Simulation summary

We ran r2SCAN+rVV10 on ZnAu₂SiS₄ [Pmn2₁, no. 31] ((001) biaxial strain, ε = -1.2%) and found that its average volume per atom is 20 Å³ per atom.
We ran r2SCAN on ordered Ga₀.₄Al₀.₆As [Cm, no. 8] (at 4 gigapascals) and found that its calculated Eg^dir is 2.226 eV.
When Na2S5 [C2/m] is calculated with r2SCAN, the crystal density is 2.334 g/cc, the average distance from each atom to its closest neighbor is 2.349 angstrom, the lattice constant a is 9.083 angstrom, the b is 7.441 angstrom, the unit cell dimension c is 4.678 angstrom and the angle between the a and c axes of the conventional cell is 111.8 °. As measured, Na2S5 (Pnma) has a density of 2.08 g/cm³.
We ran r2SCAN on Ba₂OTe [P4/nmm, no. 129] (+3% shear deformation between [001] and [100]) and found that its average distance from each atom to its closest neighbor is 2.788 angstrom, its shortest O–neighbor distance in the first coordination shell is 2.444 angstrom and its longest O bond length in the first coordination shell is 2.715 angstrom.
We ran HSEsol on Co2Fe7 [P-31m] and found that its calculated energy gap is 0.0 eV.
When CuK₂F₂Br₂ [C2/m, no. 12] is calculated with MACE-MPA-0 (machine-learned potential), the lowest optical phonon frequency at Γ (imaginary shown as negative) is -46.06 1/cm.
When Ir₃Ca₂Si [R3̄m, no. 166] is calculated with PBEsol, the ΔHf is -0.6 eV atom⁻¹.
When PtSeS [P2/m] is calculated with HSE06, the calculated Eg^dir is 1.368 eV.
When SnPd₂Lu [Fm3̄m, no. 225] (+1.5% shear deformation between [001] and [110]) is calculated with MACE-MPA-0 (machine-learned potential), the strain energy Es is 0.648 meV/atom and the τ_shear is 0.740 GPa.
We ran r2SCAN on NbCuNi6 [Cmmm] and found that its crystal density is 9.269 g/cc, its average distance from each atom to its closest neighbor is 2.490 angstrom, its lattice constant a is 5.103 angstrom, its b is 6.996 angstrom, its unit cell dimension c is 5.105 angstrom and its average nearest-neighbor distance around Nb (CN = 12) is 2.541 angstrom.
When Ru₃LaB₂ [P6/mmm, no. 191] is calculated with r2SCAN, the ρ0 × λ (∥ c) is 8.863 10⁻¹⁶ Ω m².
When Al₃Pt₂Ru₂Ti [P4mm, no. 99] is calculated with r2SCAN+SOC, the DOS within ~0.2 eV of EF is 0.277 states/eV per atom.